Computed values

At the PBE level, B3 HfN (at 5 GPa) (remark: doubtful) shows a mean Fermi velocity of 7.608 10⁵ m/s.